DFT results

compound; space group; system; functional; remark; result
trigonal MgS₄Se₂Zn₅; #156; -2% (0001) biaxial strain; r2SCAN+D3(BJ)-ATM; -; "relative permittivity εr (electronic contribution, averaged over directions) 5.400; orientationally averaged refractive index in the long-wavelength limit 2.324; optical birefringence (extraordinary minus ordinary) 0.025"
orthorhombic BaO₆PbZr₂; #44; -; PBEsol; -; "relative permittivity εr (electronic contribution, averaged over directions) 5.519; orientationally averaged refractive index in the long-wavelength limit 2.349"
SrPtSe6; P-1; -; r²SCAN; doubtful; "relative permittivity εr (electronic contribution, averaged over directions) 7.667; orientationally averaged refractive index in the long-wavelength limit 2.769"
tetragonal CsGeHgRbSe₄; #82; -; r²SCAN; -; "relative permittivity εr (electronic contribution, averaged over directions) 5.677; orientationally averaged refractive index in the long-wavelength limit 2.383"
monoclinic Al₃GaS₂Se₄; #8; -; r2SCAN+D4; -; "relative permittivity εr (electronic contribution, averaged over directions) 4.514; orientationally averaged refractive index in the long-wavelength limit 2.125"
orthorhombic CsNa₂S₂SbSe₂; #42; -; PBEsol; -; "relative permittivity εr (electronic contribution, averaged over directions) 4.503; orientationally averaged refractive index in the long-wavelength limit 2.122"
trigonal Ag₃Al₂GaS₆; #157; -; PBEsol; -; "relative permittivity εr (electronic contribution, averaged over directions) 8.920; orientationally averaged refractive index in the long-wavelength limit 2.987"
rhombohedral O₆PbSnTi₂; #160; -; PBEsol; -; "relative permittivity εr (electronic contribution, averaged over directions) 7.638; orientationally averaged refractive index in the long-wavelength limit 2.764"
tetragonal CsH₄PdRb; #118; -; PBEsol; -; "relative permittivity εr (electronic contribution, averaged over directions) 2.980; orientationally averaged refractive index in the long-wavelength limit 1.726; optical birefringence (extraordinary minus ordinary) 0.025"
cubic AsBaLuO₆Sr; #216; -; r2SCAN+D3(BJ)-ATM; -; "relative permittivity εr (electronic contribution, averaged over directions) 4.046; orientationally averaged refractive index in the long-wavelength limit 2.011; optical birefringence (extraordinary minus ordinary) 0.000"
tetragonal BeTe₄Zn₃; #115; -; LDA; -; "relative permittivity εr (electronic contribution, averaged over directions) 8.780; orientationally averaged refractive index in the long-wavelength limit 2.963; optical birefringence (extraordinary minus ordinary) -0.015"
monoclinic LiSSeTl; #9; -; PBEsol; doubtful; "relative permittivity εr (electronic contribution, averaged over directions) 7.377; orientationally averaged refractive index in the long-wavelength limit 2.716"
tetragonal As₂CsMg₄P; #123; -; PBEsol; doubtful; "relative permittivity εr (electronic contribution, averaged over directions) 7.501; mean κ_lat (T = 300 K) 1.988 W/(m K); 300 K lattice thermal conductivity (LTC) transverse to the c axis 2.625 W/(m K); lattice thermal conductivity in the c direction at 300 K 0.715 W/(m K); κl,avg (300 K, no isotope scattering) 2.027 W/(m K); orientationally averaged refractive index in the long-wavelength limit 2.739"
tetragonal LiNaRaSe₄Sn; #82; -; r2SCAN+D3(BJ); -; "relative permittivity εr (electronic contribution, averaged over directions) 5.041; orientationally averaged refractive index in the long-wavelength limit 2.245; optical birefringence (extraordinary minus ordinary) -0.012"
tetragonal AsLiSr; #129; -; PBEsol; doubtful; "relative permittivity εr (electronic contribution, averaged over directions) 9.629; orientationally averaged refractive index in the long-wavelength limit 3.103"
tetragonal MoO₆W; #85; -; PBEsol; doubtful; "relative permittivity εr (electronic contribution, averaged over directions) 7.753; orientationally averaged refractive index in the long-wavelength limit 2.784"